Simulation summary

| Formula | System | Functional | Remark | ²H C_Q [MHz] | EFG tensor asymmetry |
|---|---|---|---|---|---|
| a-InGaZnO4 | H atom (of a hydroxyl; nearest O at 0.987 and 1.77 Å; its O has Ga at 1.89 Å (which has 4 O), In at 2.25 Å (6 O)) at interstitial H (charge -1; as a hydroxyl; nearest metals Ga at 2.5 Å, Ga at 2.7 Å, In at 2.8 Å, Ga at 3.2 Å and Zn at 3.2 Å) | HSE06 on r2SCAN geometries | such values missed their lab check, which had only other elements; a learned potential made the glass; it may ionize in a larger cell; metals trap two of the electrons, and in HSE06 such forms are almost never as stable as charge +1; includes a lasting rearrangement of the glass | 0.229 | 0.06 |